DFT results

formula, symmetry, theory, electron band mass [m_0]
VTc2O9, Cmc21, r2SCAN+rVV10, 2.20
Ga₂TlNaCl₈, #148, r2SCAN+rVV10, 1.10
SrBa₅S₆, #12, r2SCAN+rVV10, 0.44
WFeMg₂O₆, #14, r2SCAN+U, 2.70